Computed values

compound, space group, case, functional, remark, substitution energy [eV]
In3GaAl2N6, No. 5, "Zn_Al center, 1 in 8", DFT-HSE06, doubtful: it includes the strain energy of another functional's geometry, 4.99
Pt3Ni, No. 47, "Co_Ni center, 1 in 8", BEEF-vdW, doubtful: it includes the strain energy of another functional's geometry, -0.08
Sc2InAl3N6, P-3m1, "B substituting for Al (site 2 of 2), 1 in 12", N12, -, 3.80
stannite Cu2ZnSiS4, No. 121, "Cl_S center, 1 in 16", PET-OMat-S (machine-learned potential), -, 0.83
Cu3Zn, No. 194, "Au_Zn center, 1 in 6", PET-OMat-S (machine-learned potential), -, 0.22
ordered Zr0.75Ti0.25Sb0.5As0.5, No. 156, "Ta_Zr center (site 2 of 3), 1 in 12", DFT-HSE06, -, 1.96
BaIrO3, No. 15, "Lu_Ba center (10-fold site), 1 in 6", DFT-PBEsol, -, -0.67
ScGe2, No. 15, "Hf_Sc center, 1 in 10", DFT-r2SCAN, -, 0.15
HfGeO4, No. 113, "Si_Ge center, 1 in 4", rev-vdW-DF2, doubtful: it includes the strain energy of another functional's geometry, -2.82
CuInGeO4, No. 9, "Sn_Ge center, 1 in 4", DFT-PBEsol, -, 0.93
Sc2VRh5B2, P4/mbm, "Mo substituting for V, 1 in 4", SevenNet-l3i5 (machine-learned potential), -, 0.93
ZrS, No. 129, "Sc_Zr center, 1 in 16", OFR2, -, -0.66
CdAs2, No. 98, "Li_As center, 1 in 16", DFT-PBEsol, -, 0.86
LaYAl2, No. 123, "In_Al center, 1 in 16", DFT-HSE06, -, -0.20
UCo2Ge2, I4/mmm, "Ni substituting for Co, 1 in 10", MACE-MPA-0 (machine-learned potential), -, -0.05
Nb, No. 229, "Ru_Nb center, 1 in 32", DFT-PBEsol, -, -0.91
beta-As2Te3, R-3m, "Cr substituting for Te (3-fold site), 1 in 21", DFT-r2SCAN, doubtful: it includes the strain energy of another functional's geometry, 0.56
Cu2SiS3, No. 43, "O_S center (site 3 of 3), 1 in 12", DFT-HSE06, -, -2.16
MoIr7, No. 225, "Ni_Ir center (next to 10 Ir and 2 Mo), 1 in 28", SevenNet-0 (machine-learned potential), -, 0.16
Al6Ge5, No. 167, "Br_Ge center (4-fold site), 1 in 20", DFT-PBEsol, -, 0.88
BaLa2O4, No. 227, "Hf_La center, 1 in 8", DFT-PBEsol, doubtful, 0.81
Y2NbIr3, No. 194, "Ta_Nb center, 1 in 6", MACE-MPA-0 (machine-learned potential), -, -0.11
LiScC2O6, No. 148, "Ge_C center, 1 in 8", DFT-HSE06, doubtful: two programs disagree under PBEsol, 1.25
Y2RuAgC, No. 123, "Ta_Y center, 1 in 12", r2SCAN+SOC, doubtful: it includes the strain energy of another functional's geometry, 1.78